crystal; symmetry; system; theory; result
Ca2CdIn; P4/mmm, tetragonal; -; PBEsol; "resistivity–mean free path product in the basal plane 12.71 10⁻¹⁶ Ω m²; ρ0 × λ (∥ c) 16.80 10⁻¹⁶ Ω m²"
Zn3SSe2; Cmc21, orthorhombic; -; HISS; calculated band-gap energy 3.34 eV
GaO; Immm, orthorhombic; -; HSE06; calculated band-gap energy 3.13 eV
CdLaLuSiO6; R3; -; optB86b-vdW; calculated lowest direct bandgap 3.786 eV
Sn6SiC; P3m1; -0.75% biaxial strain in the (0001) plane; PET-OMat-S (machine-learned potential); lowest ω_opt(Γ) (< 0 if imaginary) 21.04 1/cm
In7N3As3Sb; Imm2; -0.8% uniaxial strain along [001]; r2SCAN; "mean density of states in a window of roughly ±0.4 eV centred on EF 0.123 states/eV per atom; strain-induced change in total energy 0.199 meV atom⁻¹; uniaxial stress (tension positive) -0.339 GPa"
Pb4CdSTe4; R-3m; -; PET-OMAD-S (machine-learned potential); "C44 27.05 GPa; Poisson's ratio (Voigt–Reuss–Hill average) 0.335; polycrystalline P-wave velocity 2.875 km s⁻¹; S-wave velocity of the polycrystalline material 1.431 km s⁻¹; Debye temperature ΘD from the average sound velocity 153.1 K"
Ca2RuZn6; P-3m1, trigonal; -; SevenNet-l3i5 (machine-learned potential); "Hill shear modulus 16.76 GPa; Hill-averaged Young's modulus 45.95 GPa; C11 81.15 GPa; C12 41.47 GPa; C13 51.05 GPa; C33 87.09 GPa"